Simulation summary

compound; case; theory; remark; result
low-density amorphous InGaZnO4 (5.24 g/cm³); "O atom (bonded to 2 Ga and 1 Zn; 2.96 Å from the defect) at an O vacancy holding one H (charge -1; as H on metal; the missing O was bonded to 1 In, 1 Ga and 1 Zn; nearest metals Zn at 1.6 Å, Ga at 2.1 Å, In at 2.7 Å, In at 3.6 Å and In at 3.7 Å)"; HSE06 on r2SCAN geometries; "such values missed their lab check; a learned potential made the glass; metals trap two of the electrons, and in HSE06 such forms are almost never as stable as charge +1; includes a lasting rearrangement of the glass"; ¹⁷O QCC (C_Q) 5.93 MHz
SiO2 (amorphous, 4.1 surface OH per nm²); "surface Si atom (bonded to 4 O, and to N of the adsorbate; 1.4 Å below the adsorbate-free surface's top heavy atom) beside intact adsorbed Hf(NEtMe)4, surface coverage 0.69 nm⁻²"; r2SCAN on r2SCAN+rVV10 geometries; "one small patch, and a learned potential made the glass; the surface is metastable, as it has a lower form; at best metastable, as a reacted form is lower"; "Si Bader charge (ground state) 3.20 e; Bader atomic charge q(Si) in the core-hole final state, hole charge counted 3.25 e"